r2SCAN on HSE06 geometries predicts that a molybdenum-on-zinc substitution in B4 ZnO (charge +2, spin 1, about C3v symmetry, nucleus: Mo with 5 O at 1.91 to 2.19 Å, part of the defect and with the most spin) (remark: transition-metal guests' couplings missed their lab check; the orbital term is left out, and may be large) has an a_iso for molybdenum-95 of 83.9 MHz and a molybdenum-95 axial hyperfine coupling b (A∥ = a + 2b) of -14.3 MHz.

r2SCAN on HSE06 geometries gives a molybdenum-on-titanium substitution in tetragonal SrTiO3 (charge +1, spin 1/2, about C1 symmetry, nucleus: Mo with 6 O at 1.86 to 2.02 Å, part of the defect and with the most spin) (remark: transition-metal guests' couplings missed their lab check; some of the distortion may be the host's own; the orbital term is left out, and may be large) an a_iso for molybdenum-95 of 72.6 MHz and a molybdenum-95 axial hyperfine coupling b (A∥ = a + 2b) of 25.5 MHz.

DFT-HSE06 gives a molybdenum-on-aluminum substitution in w-AlN (charge +2, spin 1/2, about Cs symmetry, nucleus: Mo with 4 N at 1.88 to 1.95 Å, part of the defect and with the most spin) (remark: transition-metal guests' couplings missed their lab check; the orbital term is left out, and may be large) an a_iso for molybdenum-95 of 72.0 MHz and a molybdenum-95 axial hyperfine coupling b (A∥ = a + 2b) of 30.9 MHz.

r2SCAN on HSE06 geometries predicts that Mo on In's site in bixbyite In2O3 in Ia-3 (charge +1, spin 1, on the In site with 6 O at a mean 2.19 Å, about C2 symmetry, nucleus: Mo with 6 O at 2.01 to 2.16 Å, part of the defect and with the most spin) (remark: transition-metal guests' couplings missed their lab check; the orbital term is left out, and may be large) has an a_iso for molybdenum-95 of 75.0 MHz and a molybdenum-95 axial hyperfine coupling b (A∥ = a + 2b) of -8.47 MHz.